Simulation summary

YRhB4 [Pbam, orthorhombic] was studied in r²SCAN, where its net spin moment equals 0.00 μB/atom.